compound; symmetry; case; theory; result
schafarzikite-type MgSb2O4; -; -; r2SCAN; "shear modulus G 24 GPa; modulus of elasticity 64 GPa"
BiYCaSrO6; P-1; (110) face; r2SCAN; E_surf 1.18 J/m^2
TiCu3LiS4; P-43m; -; HSE06; "calculated smallest direct band-gap energy E_g,dir 3.05 eV; ρ_calc 3.69 g/cc; decomposition energy ΔE_d (compound minus competing phases) -43 meV/atom"
Sn3Fe2Mn; Cmmm; hydrogen at an interstitial site; r2SCAN; "single-atom hydrogen binding energy in the host -0.11 eV; relaxation volume of one H interstitial 0.7 Å3; net cell magnetic moment change ΔM for one added H atom 0.04 μB; decrease in total magnetic moment on adding one H atom -0.04 μB"
AlY2SiO5N; C2; -; r2SCAN; B_0 130 GPa
In3Ta3C2; P-3m1; -; r2SCAN; "ρ_calc 11.16 g/cc; cohesive energy E_c 6.18 eV atom⁻¹; electronic density of states at the Fermi level N(E_F) 0.43 per eV per atom"
B2AsP; Pna21; interstitial H; r²SCAN+rVV10, against HSE06's band edges; "donor energy level below the bottom of the conduction band 1.29 eV; acceptor level position above E_v 0.61 eV; deepest defect energy level (above the VBM or below the CBM, whichever is closer) 0.61 eV; defect formation energy of interstitial hydrogen in the +1 charge state for E_F at the top of the valence band 2.58 eV"
Bi2SrSe4; R-3m; -; vdW-DF-cx; volume 28.9 A^3/atom
InEuCl3; Cmcm; -; r²SCAN+rVV10; B_0 24 GPa
Ni6SnSb; Pmm2; (021) surface, no spin; r2SCAN; E_surf 1.51 J/m^2
Pd2MnBa2; P-3m1; (0001) face; r2SCAN; workfunction 2.47 eV
WFeCoCs3N4; P-1; -; r2SCAN; "ρ_calc 5.23 g/cc; decomposition energy ΔE_d (compound minus competing phases) 121 meV/atom; cohesive energy E_c 4.17 eV atom⁻¹"
Mo3WTe8; P63/mmc; -; the study of doping limits (r²SCAN+rVV10, against HSE06's band edges); "E_F − E_V at the p-type doping limit -1.15 eV; CBM energy minus n-type Fermi-level pinning energy -0.65 eV"
Ti5Cu2O11; C2/m; -; r²SCAN+U; "shear modulus G 37 GPa; modulus of elasticity 102 GPa"
Sc2HfAl2C4; R-3m; -; r2SCAN; formation energy per atom -0.70 eV atom⁻¹
UGe7V8O32; Fmm2; -; r²SCAN+U; volume 9.9 A^3/atom